Simulation summary

DFT (LDA) run on trigonal Zn7HgS8 (P3m1), neutral antisite mercury on the zinc sublattice (site 4 of 7), 48-atom cell, μ_i = μ_i(pure element) (remark: doubtful: it includes the strain energy of another functional's geometry) finished: energy of formation = 1.1 eV